## triclinic CrH16C8O2Br2 (P-1, no. 2)
r2SCAN+rVV10 shifted to the HSE06 gap results
refractive index at 589 nm (at 38° from c): 1.65
refractive index at 589 nm (at 45° from a): 1.70
refractive index at 589 nm (another way at 45° from a): 1.72

## orthorhombic CaLa6Zn5 (Cmmm, no. 65)
DFT (r2SCAN) results
interband ε2 (3 eV): 7.2
interband ε2 (5 eV): 6.3

## monoclinic Ag3PS3 (C2/c, no. 15)
DFT (r2SCAN) results
distance to the next valence band: 0.08 eV

## monoclinic Y4Pd2In5 (P2/m, no. 10)
DFT (r2SCAN) results
colour CIELAB (L*): 78
colour CIELAB (a*): 0.00
colour CIELAB (b*): 5
colour CIELAB (C*): 5

## hexagonal Sc3CoAl3Ge2 (P-62m, no. 189)
DFT (r2SCAN) results
plasma frequency: 2.82 eV
rms Fermi velocity: 4.18 ×10⁵ m/s
resistivity times mean free path: 26.8 ×10⁻¹⁶ Ω m²
lowest plasma frequency: 2.69 eV
highest plasma frequency: 3.07 eV
resistivity times mean free path along best axis: 21.5 ×10⁻¹⁶ Ω m²

## triclinic Sr2CrN3 (P-1, no. 2)
DFT (r2SCAN) results
formation energy: -1.1 eV/atom

## tetragonal TiTaSi2As2 (P4mm, no. 99)
DFT (r2SCAN) results
absorption of a small sphere in water (400 to 700 nm): 6.9 μm²/μm³
absorption of a small sphere in water (700 to 1350 nm): 4.6 μm²/μm³

## weberite-type Cd2Sb2O7
DFT (r2SCAN) results
electrons per atom (filled shells, Cd 4d): 9.9
band centre from the valence band top (filled shells, Cd 4d): -6.34 eV
electrons per atom (filled shells, Sb 5s): 0.6
band centre from the valence band top (filled shells, Sb 5s): -8.42 eV
electrons per atom (filled shells, Sb 5p): 1.1
band centre from the valence band top (filled shells, Sb 5p): -4.97 eV

## Hg2GePo4 (I-4)
r2SCAN+rVV10 results
colour CIELAB (L*): 74
colour CIELAB (a*): -2
colour CIELAB (b*): 5
colour CIELAB (C*): 5

## orthorhombic Eu2MnSbO7 (Imma, no. 74)
r2SCAN+U results
nearest neighbours (Mn–O): 1.96 Å
nearest neighbours (Sb–O): 1.98 Å
nearest neighbours (Eu–O): 2.23 Å

## LaPdAl3 (I4mm)
DFT (r2SCAN) results
volume: 20 Å³/atom

## Cs4Th2(P2S6)3 (P-1)
r2SCAN+rVV10 results
mean Bader charge (Cs): 0.84 e
mean Bader charge (Th): 2.39 e
mean Bader charge (P): 1.38 e
mean Bader charge (S): -0.91 e

## rhombohedral La2Ni15Rh2 (R-3m, no. 166)
DFT (r2SCAN) results
mean Bader charge (La): 1.49 e
mean Bader charge (Ni): -0.15 e
mean Bader charge (Rh): -0.33 e

## tetragonal Co4Si (I4/m, no. 87)
DFT (r2SCAN) results
absorption of a small sphere in water (400 to 700 nm): 18 μm²/μm³
absorption of a small sphere in water (700 to 1350 nm): 4.4 μm²/μm³

## monoclinic C5H8N2O3 (P2_1, no. 4)
r2SCAN+rVV10 results
electron effective mass: 4.30 m_e

## orthorhombic CaLaRu6B4 (Pmmm, no. 47)
DFT (r2SCAN) results
states at the Fermi level: 0.67 per eV per atom